DFT results

Cu₅Ru [R32]
functional: GGA-PBEsol
atomic volume: 11.8 Å^3/atom

InSeS₂ [P1]
functional: rVV10
atomic volume: 26.7 Å^3/atom